Compound & System & Theory & Remark & Deformation energy of the substrate [eV] & E_def(adsorbate) [eV] & Interaction energy (E_int) of the distorted fragments, adsorbate and surface [eV] & Change in nonlocal dispersion energy on adsorption [eV] \\
\hline
SiH2(NEt2)2 adsorbed on bare rutile SnO2(110) & coverage 0.58 per nm², intact & r2SCAN+rVV10 & at best metastable, as a reacted form is lower in r2SCAN+rVV10 & 0.22 & 0.58 & -2.78 & -0.77 \\
GaMe3 adsorbed on AlN(10-10), with one NH2 on each top Al and one H on each top N & coverage 1.08 per nm², intact & r2SCAN+rVV10 & - & 0.43 & 0.35 & -1.86 & -0.38 \\
AlEt3 adsorbed on a free monolayer of WS2 & coverage 0.72 per nm², intact & r2SCAN+rVV10 & - & 0.00 & 0.06 & -0.80 & -0.52 \\
RuCp2 adsorbed on bare amorphous Al2O3 & coverage 0.90 per nm², intact & r2SCAN+rVV10 & one small patch, and a learned potential made the glass; a bond of the surface opens & 1.75 & 0.32 & -3.24 & -0.55 \\